Computed values

With DFT (r2SCAN), we obtain for an O atom (bonded to 1 In, 1 Ga and 2 Zn; 3.29 Å from the defect) at an O vacancy holding one H (charge +1; as H on metal; the missing O was bonded to 2 In, 1 Ga and 1 Zn; nearest metals Ga at 1.9 Å, Zn at 2.1 Å, In at 2.3 Å, In at 2.7 Å and In at 3.2 Å) in amorphous multicomponent oxide with In, Ga and Zn cations in a mole ratio of 3:2:1 (remark: not checked against measurements; a learned potential made the glass; without the cell's charged background, about 0.2 eV higher per unit of positive charge; with the core hole its sign may differ) an initial-state O 1s binding-energy shift (relative to its element's mean in the defect-free film) of 0.56 eV and an initial-state O 1s binding-energy shift (relative to the same atom without the defect) of 0.05 eV.
Calculations on Hf-site Y paired with Zr-site Y in ordered Hf0.5Zr0.5O2 (Pc) (polar orthorhombic phase, Hf and Zr in alternate (001) planes, charge -1, spin 1/2, about C1 symmetry, nucleus: Hf with 7 O at 2.06 to 2.22 Å, 2.12 Å from the atom with the most spin) with r2SCAN on HSE06 geometries (remark: this charge is never the stable one) yield a net spin on the atom (in its Voronoi cell) of -0.011 electrons.
Calculations on an O atom (bonded to 1 In and 3 Zn at 1.89 to 2.11 Å) in amorphous oxide of In and Zn in the atomic ratio 1:3 (defect-free, melt-quenched sample 6) with r2SCAN with semicore states (remark: such values missed their lab check; a learned potential made the glass; the sign means little, as η is near 1) yield a quadrupole coupling C_Q of ¹⁷O of 2.16 MHz.
With LC-ωPBE + transition-state theory with a kT/h prefactor, we obtain for O-vacancy defect near the interface of an amorphous Al2O3 film on amorphous SiO2 (0.9 Å into the amorphous SiO2 from interface 1, total charge 0, reaction: Si-Si + a free H atom → Si• + H-Si, or a bridge of H) (remark: one path at one site in one model; not checked against measurements) a log10 of the zero-point-corrected reverse rate per second (at 125 °C) of 11.0 and a log10 of the zero-point-corrected reverse rate per second (at 400 °C) of 12.0.
Calculations on an O atom (bonded to 1 In and 2 Ga; 3.94 Å from the defect) at an O vacancy holding one H (charge +1; as H on metal; the missing O was bonded to 1 In and 2 Ga; nearest metals Ga at 1.9 Å, Ga at 2.2 Å, In at 2.8 Å, In at 3.4 Å and In at 3.5 Å) in amorphous multicomponent oxide with In, Ga and Zn cations in a mole ratio of 3:1:1 with DFT (r2SCAN) (remark: not checked against measurements; a learned potential made the glass; without the cell's charged background, about 0.2 eV higher per unit of positive charge; with the core hole its sign may differ) yield an initial-state O 1s binding-energy shift (relative to its element's mean in the defect-free film) of -0.40 eV and an initial-state O 1s binding-energy shift (relative to the same atom without the defect) of 0.15 eV.
With r2SCAN on HSE06 geometries, we obtain for Hf-site Sc paired with Cu in an interstitial position in monoclinic hafnium oxide (charge +1, spin 1/2, about C1 symmetry, nucleus: Cu with 4 O at 1.90 to 1.93 Å, 1 Sc at 2.51 Å and 1 Hf at 2.59 Å, part of the defect and with the most spin) (remark: not checked against measurements) a quadrupole coupling eQVzz/h of ⁶³Cu of 10.2 MHz.
With DD-PBE0 on HSE06 geometries, we obtain for Ge on Al's site next to Si on Al's site in alpha-Al2O3 (R-3c) (charge +1, spin 1/2, about C1 symmetry, nucleus: Si with 6 O at 1.73 to 1.88 Å, part of the defect, 3.69 Å from the atom with the most spin) (remark: this charge is never the stable one; the isotropic part lacks core polarization) an isotropic ²⁹Si hyperfine coupling a of -14.1 MHz and an axial ²⁹Si hyperfine coupling b (A∥ = a + 2b) of -0.78 MHz.
With DFT (r2SCAN), we obtain for antipolar o-ZrO2 (Pbca) doped with 6.25 cat.% V and with N on 3.12% of the anion sites (0 GPa, Zr30V2O62N2 quasirandom supercell, single configuration) (remark: not checked against measurements) an energy relative to the polar Pca21 phase of 6.0 meV per formula unit.
Calculations on N on O's site next to a vacancy of In in InGaZnO4 (P2/m) (Ga and Zn ordered in rows, charge +1, spin 1/2, on the In site with 6 O at a mean 2.19 Å and the O site with 1 Ga and 3 In at a mean 2.15 Å, about C1 symmetry, nucleus: O with 1 N at 1.38 Å, 1 Ga at 2.11 Å and 2 In at 2.42 to 2.44 Å, 1.38 Å from the atom with the most spin) with hybrid DFT (HSE06) yield an isotropic ¹⁷O hyperfine coupling a of -11.8 MHz, an axial ¹⁷O hyperfine coupling b (A∥ = a + 2b) of -19.5 MHz, a quadrupole coupling eQVzz/h of ¹⁷O of -10.8 MHz, a field-gradient asymmetry η of 0.26, a net spin on the atom (in its Voronoi cell) of 0.103 electrons and a net s spin on the atom (in its PAW sphere) of 0.002 electrons.
Calculations on the fourth transition state in the aqueous cleavage of the Si-O bond of SiF3-OHf(OH)3 (a cluster model of a silicate of Hf) by HF with H3O⁺ (3 further explicit waters, etchant at 1 mol/L, its parts already together, associative path; at this point: Si-O breaks and H transfer) with ωB97M-V/SMD//B3LYP-D4 yield a Si-O Wiberg bond order (bond to the leaving group) of 0.10, an intrinsic atomic orbital charge on the central Si of 2.03 e and an intrinsic atomic orbital charge on the leaving O of -0.80 e.
Calculations on interstitial Ru in 4H-SiC (P63mc) (net spin 1 μB at charge +1 and 0 μB at charge 0, in a metastable form at charge +1) with DD-r2SCAN (remark: one charge is never the lowest (negative U); such values missed their lab check) yield a relaxation energy (charge +1, from the geometry of charge 0) of 0.43 eV, a Huang Rhys factor (charge +1, from the geometry of charge 0) of 7.8, an effective phonon energy (charge +1, along the +1/0 configuration coordinate) of 48 meV, a relaxation energy (charge 0, from the geometry of charge +1) of 0.49 eV, a Huang Rhys factor (charge 0, from the geometry of charge +1) of 8.3 and an effective phonon energy (charge 0, along the +1/0 configuration coordinate) of 53 meV.
With HISS, we obtain for O-site Cl in monoclinic zirconia (O site with Zr coordination number 3 and average bond distance 2.09 Å, supercell moment 1 μB for charge +2, 0 μB for charge +1) (remark: one charge is never the lowest (negative U); the host itself traps this carrier about as well; this method missed its lab check) a transition level above valence band (+2/+1) of 0.89 eV and a transition level below conduction band (+2/+1) of 5.25 eV.
With a mean-field microkinetic model on rev-vdW-DF2 (worse than guessing on published processes), we obtain for thermal ALD of CuAl2 on Al-terminated θ-CuAl2(001) from [CuI]3, then Al(CH3)3 (doses: 10 Pa for 2 s then 100 Pa for 10 s, with 5 s purges) (remark: this model missed its lab check; growth may be false or begin too cold, as the functionals may put it too far downhill; growth from the precursor alone may be false; saturation is unsure, as dense layers rebuild the surface; unlimited, CVD-like growth from an endless supply of gas, off the film's composition, with solid C favoured; not yet steady) a net Cu growth per cycle (200 °C) of 0.20 atoms/nm².
With ωB97M-V/SMD//B3LYP-D4 with 12 explicit outer waters and a learned potential's vibrations, we obtain for the aqueous conversion of [Au(C2H6NO)(H2O)2]²⁺ (square planar, singlet, ligand bound by 1 alcohol O and 1 amine N) to [Au(C2H7NO)(OH)(H2O)2]²⁺ (square planar, singlet, ligand bound by 1 amine N, protonated at alcohol O) (balanced by liquid water; ligand, in any protonation state: ethanolamine) (remark: not checked against measurements; unsure by about 10 kJ/mol) a standard Gibbs energy change at 25 °C of 12.0 kJ/mol.
With r2SCAN with HSE06 band edges, we obtain for Gd on Ga's site in Ga3AlP4 (P-43m) (an ordered alloy) an only stable charge of 0.00 e.
With r2SCAN with semicore states, we obtain for an O atom (bonded to 2 In and 1 Ga at 1.93 to 2.13 Å) in amorphous oxide of In and Ga in the atomic ratio 1:5 (defect-free, melt-quenched sample 7) (remark: such values missed their lab check; a learned potential made the glass; the sign means little, as η is near 1) a quadrupole coupling C_Q of ¹⁷O of -5.18 MHz.